First-principles data

| Formula | Space group | System | Method | Remark | Result |
|---|---|---|---|---|---|
| B3 BeS | - | +2% biaxial (110) strain at constant perpendicular cell length | DFT-PBEsol | - | strain energy 7.694 meV per atom; average in-plane stress (tensile positive) 4.514 GPa |
| α-quartz GeO₂ | P3₁21, no. 152 | -1.5% (0001) biaxial strain | PET-OMAD-S (machine-learned potential) | - | strain energy 1.243 meV per atom; average in-plane stress (tensile positive) -1.010 GPa |
| GeSi₂ | P3m1, no. 156 | uniaxially strained by -2.4% along [0001] | GFN1-xTB (tight binding) | - | strain energy 5.408 meV per atom; uniaxial stress (tension positive) -3.169 GPa |
| AcCsSe₂ | P6₃/mmc, no. 194 | -0.8% (112̄0) biaxial strain | DFT-PBEsol | - | strain energy 0.856 meV per atom; average in-plane stress (tensile positive) -0.462 GPa |
| BaTeSe₂ | P4mm, no. 99 | +2% (001) biaxial strain | WC | - | strain energy 11.02 meV per atom; average in-plane stress (tensile positive) 2.671 GPa |
| CdAg₂SiSe₄ | I4̄2m, no. 121 | uniaxially strained by +1% along [001] | SevenNet-l3i5+D3(BJ) (machine-learned potential) | - | strain energy 0.189 meV per atom; uniaxial stress (tension positive) 0.247 GPa |
| hexagonal-diamond Ge | P6₃/mmc, no. 194 | uniaxially strained by -2% along [11̄00] | Tersoff (force field) | - | strain energy 4.101 meV per atom; uniaxial stress (tension positive) -2.896 GPa |
| Sc2GeSb2Te7 | P-3m1 | +1% biaxial strain in the (0001) plane | DFT (LDA) | - | strain energy 1.400 meV per atom; average in-plane stress (tensile positive) 0.802 GPa |
| Al₂S₂ClBr | Cm, no. 8 | +2.4% biaxial (010) strain at constant perpendicular cell length | r²SCAN+D3(BJ) | - | strain energy 2.389 meV per atom; average in-plane stress (tensile positive) 0.576 GPa |
| BeO | P4₂/mnm, no. 136 | -1% (110) biaxial strain | Tersoff (force field) | - | strain energy 2.665 meV per atom; average in-plane stress (tensile positive) -5.067 GPa |
| Zn₂Cd₃Se₂Te₃ | Imm2, no. 44 | -1% (010) biaxial strain | Stillinger-Weber (force field) | - | strain energy 1.580 meV per atom; average in-plane stress (tensile positive) -0.862 GPa |
| WMoTa₁₀ | C2/m, no. 12 | -0.75% (001) biaxial strain | PET-MAD-S 1.6 (machine-learned potential) | - | strain energy 1.325 meV per atom; average in-plane stress (tensile positive) -1.577 GPa |
| ZnMgTe₂ | R3m, no. 160 | +1.5% (0001) biaxial strain | DFT-PBEsol | - | strain energy 2.821 meV per atom; average in-plane stress (tensile positive) 1.115 GPa |
| CuMoO4-III | P-1 | -1.5% biaxial strain in the (010) plane | PET-OMat-S (machine-learned potential) | not the ground state | strain energy 2.701 meV per atom; average in-plane stress (tensile positive) -2.526 GPa |
| Al4CO4 | Cmc21 | +0.5% biaxial strain in the (001) plane | PET-OMAD-S+D3(BJ) (machine-learned potential) | - | strain energy 0.442 meV per atom; average in-plane stress (tensile positive) 1.141 GPa |
| Cu₂SrO₂ | I4₁/amd, no. 141 | +2% axial strain along [001] at fixed cross-section | TM | - | strain energy 2.991 meV per atom; uniaxial stress (tension positive) 3.867 GPa |